Simulation summary

formula & system & functional & remark & result \\
\hline
oxygen adatom on Si-terminated NbSi2(10-12) bearing 11.7 preadsorbed oxygen atoms per square nanometre & 1.53 nm² cell & rev-vdW-DF2 & the surface itself rearranges; the layer has a lower arrangement that the search missed; may include a further rebuilding of the surface & shortest O–Si bond length between adsorbate and surface 1.66 angstrom \\
OH adsorbed on α-cristobalite SiO2(101) with 4.9 OCH3 per nm² & coverage 0.61 per nm², intact & r2SCAN+rVV10 & at best metastable, as a reacted form is lower in r2SCAN+rVV10 & shortest bond from adsorbate O to surface Si 1.82 angstrom; largest change in O-H bond length on adsorption -0.007 angstrom \\